Simulation summary

Ag2CdSiTe2Se2 (P1, no. 1) by DFT (r2SCAN) → net spin moment 0.0 μB per atom
V2SiC (P6_3/mmc, no. 194) by DFT (r2SCAN) → theoretical density 5.27 g/cm³, E_compound − E_competing phases 41 meV/atom, energy of cohesion 5.99 eV atom⁻¹, density of states at the Fermi level 0.48 per eV per atom
Zr2NTe (0001) (R3m, no. 160) by DFT (r2SCAN) → surface energy per unit area 0.6 J m⁻²
HfTi5C5 (C2/m, no. 12) by phonons alone in r²SCAN, at 300 K → electron λ_mfp (300 K, r2SCAN) 6.7 nm
Mg4PdGa2 (Cmmm) by DFT (r2SCAN) → net spin moment 0.0 μB per atom
Sr3SiO5 (I4/mcm, no. 140) by DFT (r2SCAN) → theoretical density 4.83 g/cm³, energy of cohesion 5.91 eV atom⁻¹
MgZrRh (P4/nmm) by DFT (r2SCAN) → theoretical density 6.65 g/cm³, E_compound − E_competing phases 25 meV/atom, energy of cohesion 4.84 eV atom⁻¹, density of states at the Fermi level 0.49 per eV per atom
Ag2HgGeS4 (Pc, no. 7) by hybrid DFT (HSE06) → calculated Eg^dir 1.53 eV, calculated band-gap energy (incl. SOC) 1.52 eV
La2Pd2O7 (Fd-3m, no. 227) by BSE on r²SCAN → linear dichroism at the O 1s absorption edge 0.00 Mb, redshift of the first oxygen K-edge peak from the conduction band onset by the Bethe-Salpeter equation 0.3 eV
SmNi4As2 (P42/mnm) by DFT (r2SCAN) → theoretical density 8.95 g/cm³, E_compound − E_competing phases 24 meV/atom, density of states at the Fermi level 0.79 per eV per atom
Ca2CdO3 (10-12) (P-3m1, no. 164) by DFT (r2SCAN) → ionization energy 4.5 eV
InGeTe3 (R-3, no. 148) by DFT (r2SCAN) → ΔHf -0.3 eV atom⁻¹